Calculations on CuMoV2 (Fm-3m, No. 225) with r2SCAN+SOC yield a formation energy from the elements of 0.10 eV/atom.
Calculations on AsGe2PSe2 (P-1, No. 2) with vdW-DF3-opt1 yield a formation energy from the elements of -0.07 eV/atom.